Simulation summary

Formula & Functional & Distance to the closest Ta atom at the energetically most favorable site [angstrom] & Height above the topmost atom of the clean surface at the most stable adsorption site [angstrom] & net atomic charge from Bader analysis at the most stable site [e] & Size of the adatom's Hirshfeld spin moment at its lowest-energy binding site [μB] \\
\hline
a single Pb adatom on Ta(110) & r²SCAN+rVV10 & 2.97 & 2.45 & -0.12 & 0.00 \\